Calculated properties

[r2SCAN on HSE06 geometries] InP, Ga_P, charge 0, spin 1, about C3v symmetry, nucleus: P with 4 In at 2.53 to 2.56 Å, 4.34 Å from the atom with the most spin, mean of 3 alike (remark: the ground state is unsure): net spin on the atom (in its Voronoi cell) = 0.027 electrons
[transition-state theory on RPBE//r2SCAN+rVV10] defective monolayer MoS2 (one top-layer V_S per 16 top S sites), etch step O2(g) → O (on 1 Mo and 1 S) + O (on 3 Mo) (O2 breaking its O-O bond), simulation cell of 1.40 nm² (remark: not checked against measurements; a lower path may exist; a spin crossing wasn't calculated): log10 of the rate constant of crossing the barrier in s⁻¹ (from the adsorbed state, 25 °C) = -1.1, log10 of the rate constant of crossing the barrier in s⁻¹ (from the adsorbed state, 250 °C) = 5.1, log10 of the rate constant of crossing the barrier in s⁻¹ (from the adsorbed state, 600 °C) = 8.5
[HSE06 on r2SCAN geometries] an extra Sn atom in amorphous Zr2Al2O7, charge +3, Fermi level at mid-gap, mean over cells' lowest sites (remark: not checked against measurements; a learned potential made the glass): solution energy (against a free Sn atom) = -1.38 eV
[r2SCAN meta-GGA] a-InGaZnO (In:Ga:Zn = 1:3:6), Zn atom (bonded to 4 O; 3.68 Å from the defect) at an O vacancy with one H 3.6 Å away (charge -1; as H on metal; the missing O was bonded to 4 Zn; the metals nearest to the vacant site are Zn at 1.6 Å, In at 1.6 Å, Zn at 1.9 Å, Zn at 3.3 Å and Zn at 3.5 Å) (remark: not checked against measurements; a learned potential made the glass; metals trap two of the electrons, and in HSE06 such forms are almost never as stable as charge +1; without the cell's charged background, about 0.2 eV higher per unit of positive charge; with the core hole its sign may differ): initial-state Zn 1s binding-energy shift (relative to its element's mean in the defect-free film) = -0.20 eV, initial-state Zn 1s binding-energy shift (relative to the same atom without the defect) = 0.20 eV
[ωB97M-V/SMD//B3LYP-D4 with 12 explicit outer waters and a learned potential's vibrations] aqueous conversion of [Al(C9H6NO)(H2O)4]²⁺ (octahedral, singlet, ligand bound by 1 phenolic O and 1 ring N) to [Al(C9H7NO)(OH)(H2O)4]²⁺ (octahedral, singlet, ligand bound by 1 phenolic O, protonated at ring N), balanced by liquid water; ligand, in any protonation state: 8-hydroxyquinolinate (remark: not checked against measurements; unsure by about 10 kJ/mol): standard Gibbs energy change at 25 °C = 11.0 kJ/mol
[r2SCAN with HSE06 band edges] cubic La2O3, C_La, Wyckoff 24d, CN = 6 (O), d_avg = 2.45 Å (remark: r2SCAN misplaces the host's 4f levels; a lower state may be missing; the host's gap may be too narrow; this method missed its lab check): transition level above valence band (+1/-1) = 3.37 eV, transition level below conduction band (+1/-1) = 1.56 eV
[HISS] C interstitial near the interface of SiO2 on the (0001) and (000-1) faces of 4H-SiC, model 3, 4.8 Å into the amorphous SiO2 from interface 1, the Si face, (0001), of 4H-SiC against SiO2, bonded to 1 O + 1 Si at charge +2, bonded to 1 O + 2 Si at charge -2, Fermi level at the VBM of 4H-SiC, against graphite (remark: one site in one model; includes a wider rearrangement of the stack; not converged with the cell's size; its depth differs with its charge; not checked against measurements): formation energy (charge -2) = 12.82 eV
[PW6B95-D3(BJ)//ωB97X-D3(BJ)] the reactant complex of the gas-phase protolysis RhCl3 + (CH3)2NNH2 → Rh(CH3N(CH3)NH)Cl2 + HCl, singlet (remark: not checked against measurements; a ground state's spin is unsure): enthalpy at 298 K relative to the separated reactants = -182.8 kJ/mol
[r2SCAN+rVV10 on rescaled rev-vdW-DF2 geometries] single W-for-Ti substitution 0.4 Å under the mixed Si–Ti termination of TiSi(210), cell axes ordered b < c < a (remark: the same calculation in rev-vdW-DF2 missed its lab check on pure metals; not fully relaxed): substitution energy (W taken from solid W, Ti returned to solid Ti) = 1.26 eV, segregation energy (from the like site 5.1 Å deep, negative if this site is favored) = -0.19 eV
[DLPNO-CCSD(T)/CBS//B3LYP-D4 plus ωB97M-V/SMD solvation] the aqueous cleavage of the Si-H bond of SiH(SiH3)(OH)-H (a cluster model of silicon) by OH⁻, 3 further explicit waters, etchant at 1 mol/L, associative path (remark: this method missed its lab check): Gibbs energy barrier at 25 °C (largest rise from the reactants or any minimum reached first) = 60.6 kJ/mol, log10 of the Eyring rate per bond in s⁻¹ (25 °C, 1 mol/L of etchant) = 2.2
[LAK on r2SCAN geometries] Tl-doped 3C-SiC (F-43m) with 6.25% of the Si sites substituted (3.0×10²¹ cm⁻³), periodic dopants in the neutral charge state, lattice vectors of the r2SCAN-relaxed undoped host, spin-orbit effects omitted (remark: not checked against measurements; its carriers are neither clearly free nor bound): magnetic moment per dopant = 0.21 μB, magnetic moment on Tl = 0.02 μB, magnetic moment on Tl's neighbors = 0.07 μB
[r2SCAN molecular dynamics] (001) face of monoclinic HfO2, reconstructed while bare and then modified by replacing O with 2 Br at 2.8 per nm², recoil ejection of Br from the surface, T = 0 K, cell area A = 1.06 nm², E_recoil = 5.589 eV, outward and ⊥ surface, outermost Br bound to 1 surface Hf, single trajectory (remark: the fragment may still share charge with the slab where its flight was stopped): rise of the Br (at 15.37 fs) = 0.55 Å, rise of the Br (at 32.37 fs) = 1.08 Å, rise of the Br (at 50.37 fs) = 1.57 Å, rise of the Br (at 71.37 fs) = 2.06 Å, rise of the Br (at 95.37 fs) = 2.54 Å, rise of the Br (at 122.37 fs) = 3.00 Å
[PBEsol on HSE06 geometries] HfZrO4 (space group Pc), Si on Hf's site next to Sr on Hf's site, polar orthorhombic phase, Hf and Zr in alternate (001) planes, charge -1, spin 1/2, about C1 symmetry, nucleus: Si with 4 O at 1.66 to 1.68 Å, part of the defect, 3.02 Å from the atom with the most spin (remark: this charge is never the stable one): net spin on the atom (in its Voronoi cell) = 0.000 electrons
[ωB97X-D3(BJ)] gaseous Mo(OC6H5)(OH)Cl4: dipole moment = 3.42 D
[HSE06 ΔSCF] SiO2 on Si(001), Si atom (bonded to 3 O at 1.60 to 1.62 Å and 1 Sb at 2.63 Å; bonded to the added Sb; 0.1 Å into the Si from the interface) at a Si dangling bond (backed by three Si, a model of the Pb1 centre) with Sb in place of the Si (charge 0; 0.3 Å into the Si from the interface) in a stack (remark: atoms' shifts narrowly missed their lab check; one small model of the interface; the frozen core made Si's shifts 12% too large in test molecules): core-level Si 2p binding-energy shift (relative to the mean line inside the Si without the defect) = 2.27 eV
[r2SCAN meta-GGA] vacant N site with H introduced at the defect near the boundary between Si3N4 and (001)-oriented Si, in the amorphous Si3N4, 0.3 Å away from interface 1 (remark: one site in one model; a metastable level in HSE06; the passivant doesn't stay bonded at the defect; the defect moves or rebonds away from this site; includes a wider rearrangement of the stack; the same calculation in HSE06 missed its lab check): transition level above valence band of Si (+2/+1) = 0.66 eV
[HSE06 on r2SCAN geometries] amorphous In-Ga-O with In:Ga = 1:5, In atom (bonded to 5 O; 3.87 Å from the defect) at an O vacancy holding two H (charge +2; as one H on metal and a hydroxyl; the missing O was bonded to 3 Ga; nearest metals Ga at 1.9 Å, Ga at 2.2 Å, Ga at 2.3 Å, In at 3.5 Å and Ga at 3.7 Å) (remark: such values missed their lab check, which had only other elements; a learned potential made the glass): quadrupole coupling C_Q of ¹¹⁵In = -307 MHz
[LAK on r2SCAN geometries] amorphous In-Ga-O with In:Ga = 1:2, Ga atom (bonded to 4 O; 3.95 Å from the defect) (the lower in coupling of 2 such) at interstitial H (charge -1; as a hydroxyl; nearest metals Ga at 2.5 Å, In at 2.7 Å, Ga at 3.1 Å, In at 3.2 Å and Ga at 3.2 Å) (remark: such values missed their lab check; a learned potential made the glass; the structure isn't a minimum in HSE06; metals trap two of the electrons, and in HSE06 such forms are almost never as stable as charge +1; includes a lasting rearrangement of the glass): quadrupole coupling C_Q of ⁷¹Ga = 13.6 MHz
[HISS] an N vacancy with added F near the interface of Si3N4 on the polar faces of GaN, 1.4 Å into the amorphous Si3N4 from interface 2, the N face, (000-1), of GaN against Si3N4 (remark: one site in one model; shallow levels aren't counted): stable charge with the Fermi level at the VBM of GaN = 2 e, stable charge with the Fermi level at the CBM of GaN = 0.00 e
[r2SCAN meta-GGA] AlN (space group P6_3mc, hexagonal), ordered alloy with Bi on 1 of 8 N sites, wurtzite, charge-neutral Al8N7Bi supercell, space group P3m1, uniaxial tension along [0001], other stress components relaxed: volume change (at 10% tensile strain) = 6.6 %
[RPBE on r2SCAN geometries] Pt on W's site in amorphous W36Si14N50, mean over sites (remark: not checked against measurements; a learned potential made the glass; the glass settled further at some sites): substitution energy (against bulk Pt and bulk W) = 0.18 eV
[r2SCAN with semicore states] amorphous In-Zn oxide (In:Zn = 2:1), O atom (bonded to 2 In and 2 Zn at 1.95 to 2.26 Å), defect-free, quenched sample 3 (remark: such values missed their lab check; a learned potential made the glass; the sign means little, as η is near 1): quadrupole coupling C_Q of ¹⁷O = 2.80 MHz
[PBE0-D3(BJ)//ωB97X-D3(BJ)] reactant complex of the gas-phase reaction Hf(CH3)2Cp2 + Si(OH)(OSiH3)3 → Hf(CH3)2Cp(OH) + Si(OSiH3)3(cyclo[CHCHCHCHCH]), singlet; second reactant: a molecular model of a lone silanol; surface modeled: silica (remark: not checked against measurements): enthalpy at 298 K relative to the separated reactants = -33.0 kJ/mol
[r2SCAN meta-GGA] amorphous In-Ga-O with In:Ga = 3:1, 18 Ga atoms, defect-free, melt-quenched sample 6 (remark: not checked against measurements; a learned potential made the glass): mean initial-state Ga 1s binding-energy shift (of the 10 bonded to 4 O, relative to the mean of all) = 0.04 eV, mean initial-state Ga 1s binding-energy shift (of the 6 bonded to 5 O, relative to the mean of all) = 0.07 eV